formula  space group  case  theory  result  observed
InAlN₂  Pna2₁, #33  -  r²SCAN  ΔHf -0.86 eV atom⁻¹  -
2H-LiNbSe2  P63/mmc  -  AMSET without the carriers' screening of phonons (r2SCAN's bands fitted to HSE06's, with spin-orbit coupling)  μh (AMSET, 600 K) 72 cm²/(V s); maximum p-type power factor at 600 K from AMSET 19.4 μW/(cm K²); AMSET thermopower at 600 K for 10¹⁹ cm⁻³ hole doping 318 uV/K; maximum p-type thermoelectric figure of merit at 600 K (assumed κL) 0.59; second-best-axis μp at 600 K computed with AMSET 76 cm²/(V s); hole POP scattering rate at 600 K (undoped crystal) 38.1 per ps  -
CuBS2  I-42d  -  a learned potential, at 300 K with vibrations, on a structure that the potential relaxed and DFT didn't  MLIP atomic volume at room temperature with phonon contributions 14.20 Å³ per atom  -
CaBeO₂  P2₁2₁2₁, #19  temperature: 300  HSE  c-axis κl at room temperature obtained by solving the BTE at the HSE06 level 4.53 W m-1 K-1; relative increase in HSE06 κph at room temperature with all elements monoisotopic 0.47 %  -
LiNiCoF₆  P4₂nm, #102  -  PBEsol+U, on the structure from r2SCAN+U, of the electrons alone, at long wavelengths  Δn 0.016; refractive index n 1.746  -
TmHgO  P4/nmm, #129  -  r2SCAN, with independent particles  film extinction coefficient at 248 nm 1.68; n_film(248 nm) 1.29  -
ZnCrF6  R-3  -  r2SCAN+U  bulk modulus K 32 GPa  -
Y₆Al₃O  Cmc2₁, #36  -  r²SCAN  ΔHf -0.86 eV atom⁻¹  -
Mg2InSn3  Cmmm  -  r²SCAN  spin polarization of the current (negative for minority spin) 0.00 %; minimum plasma frequency over all directions 6.73 eV; maximum plasma frequency over all directions 7.79 eV; bulk resistivity times mean free path, ρ0λ 10.6 10⁻¹⁶ Ω m²; resistivity × electron MFP, best axis 9.6 10⁻¹⁶ Ω m²; (ρλ)_max (worst axis) 12.0 10⁻¹⁶ Ω m²  -
LaPr₃Ga₄O₁₂(021) surface  Pm, #6  -  r²SCAN  specific surface energy 1.41 J m⁻²  -
CuCr2O4  I41/amd  -  HSE06, on the structure from r2SCAN+U  high-frequency dielectric constant (HSE06) 5.36  -
ZrTe₃ (zirconium tritelluride)  P2₁/m, #11  -  rev-vdW-DF2  D_calc 6.77 g/cm3; decomposition energy (negative if stable) -29 meV/atom; DOS at EF 0.32 per eV per atom  density 6.97 g/cm³